Calculated properties

We ran r2SCAN on PBEsol geometries on random substitution of aluminum by niobium in nickel monoaluminide (NiAl) (#221) (6.1 per 100 lattice sites, or 12% of the Al sites, begun with parallel moments) (remark: some moments ended antiparallel, which may not be the lowest order; this functional tends to overestimate metals' moments) and found that its magnetic moment magnitude averaged over atoms is 0.01 μB and its maximum absolute atomic magnetic moment is 0.58 μB.
We ran r2SCAN+rVV10 on a shorted capacitor of tetragonal (P4mm) KNbO3 (001) between Pt(001) electrodes (16 cation planes thick, ending in NbO2 below and KO above, fcc Pt strained to fit the film, abrupt single-domain model, polarized toward the top interface, reached by spontaneous reversal from the opposite polarity) (remark: not checked against measurements) and found that its mid-film ε⊥ (vs. bulk clamped to the film's in-plane lattice) is 0.0 % and its mean bulk cation–anion polar displacement along the out-of-plane direction is 0.14 Å.